Computed values

HSE06 + one-dimensional multiphonon theory predicts that a chlorine–carbon defect pair (Cl$_{\mathrm{C}}$–C$_{\mathrm{Si}}$) in 4H-carborundum (P6$_3$mc) (on the hexagonal site of C and the quasi-cubic site of Si, net spin 1 μB at charge +2 and 0 μB at charge +1, in a metastable form at charge +2) (remark: such values missed their lab check badly, and real capture can be far faster) has a hole-capture cross section of the +1 charge state at 300 K, direct multiphonon process of 9.7e-23 cm², a hole-capture cross section of the +1 charge state at 150 K, direct multiphonon process of 6.8e-24 cm², a hole-capture cross section of the +1 charge state at 450 K, direct multiphonon process of 6.4e-22 cm², a nonradiative hole capture coefficient at 300 K, direct multiphonon emission, for a centre initially in charge state +1 of 8.8e-16 cm³/s and a thermal activation energy of σ$_p$ near 300 K, hole capture by the defect in charge state +1 of 0.11 eV.